crystal	space group	system	method	result
tetragonal YGa<sub>2</sub>Sb	P4/mmm	Bi dopant on a Sb site (BiSb), 1 of 8 replaced	r²SCAN-L	density of states within about 0.4 eV of the Fermi level 0.371 states/eV per atom
hexagonal Mg<sub>2</sub>NiAl<sub>3</sub>	P6<sub>3</sub>/mmc	Ca dopant on a Mg site (CaMg), 25% Ca substitution	DFT (r2SCAN)	density of states within about 0.4 eV of the Fermi level 0.328 states/eV per atom
orthorhombic LaCo<sub>5</sub>P<sub>3</sub>	Cmcm	-	DFT (r2SCAN)	density of states within about 0.4 eV of the Fermi level 0.660 states/eV per atom
CrNi5Cu2	I4/mmm	-	WC	density of states within about 0.4 eV of the Fermi level 1.217 states/eV per atom; spin polarisation near the Fermi level 20.58 %; largest spin moment on one atom 1.387 μB
tetragonal Sr<sub>4</sub>SbP<sub>2</sub>	I-42d	neutral antisite P on the Sb sublattice (PSb), simulation box of 28 atoms	DFT (PBEsol)	density of states within about 0.4 eV of the Fermi level 0.773 states/eV per atom
orthorhombic LaCoC<sub>2</sub>	Amm2	Rh dopant on a Co site (RhCo), 1 of 8 replaced	DFT (r2SCAN)	density of states within about 0.4 eV of the Fermi level 0.382 states/eV per atom
hexagonal HfCuZn	P-6m2	neutral antisite Cu on the Hf sublattice (CuHf), simulation box of 36 atoms	DFT (r2SCAN)	density of states within about 0.4 eV of the Fermi level 0.643 states/eV per atom
orthorhombic HfMoSi	Pnma	-	DFT (r2SCAN)	density of states within about 0.4 eV of the Fermi level 0.411 states/eV per atom
monoclinic Ga<sub>4</sub>N<sub>3</sub>As	Pm	-	mBEEF	density of states within about 0.4 eV of the Fermi level 0.042 states/eV per atom
La2PdAl2	C2/m	-	DFT (r2SCAN)	density of states within about 0.4 eV of the Fermi level 0.725 states/eV per atom
trigonal Nb<sub>2</sub>CSe<sub>2</sub>	P-3m1	N dopant on a C site (NC), 25% N substitution	DFT (r2SCAN)	density of states within about 0.4 eV of the Fermi level 0.241 states/eV per atom
triclinic TiNb<sub>4</sub>TaC<sub>6</sub>	P1	neutral C vacancy (VC) (next to 4 Nb and 2 Ta), simulation box of 36 atoms	DFT (r2SCAN)	density of states within about 0.4 eV of the Fermi level 0.324 states/eV per atom